DFT results

Calculations on Cs₂AgIrCl₆ (space group Fm3̄m, no. 225) with r2SCAN+rVV10 yield a magnetic moment of 0.00 μB per atom.

With HSEsol, we obtain for Li5Te2Cl (space group P3m1) a heat of formation of -1.33 eV/atom.

With PBEsol+DMFT at 600 K, paramagnetic, we obtain for CsCrCl3 (space group I4/mcm) (double counting: following, kelvin: 600) a largest long-time local moment (z component, paramagnetic DMFT) of 3.9 μB and a largest single-axis instantaneous local moment from dynamical mean-field theory of 4.00 μB.

Calculations on BiGaO3 (space group Cm) with vdW-DF3-opt2 yield a theoretical bandgap of 2.06 eV.